Computed values

formula & space group & system & functional & defect formation energy [eV] \\
\hline
Ti4GaC2 & Cmcm & neutral Ti vacancy (14-fold site), 42-atom cell, from the pure elements & PBEsol & 3.97 \\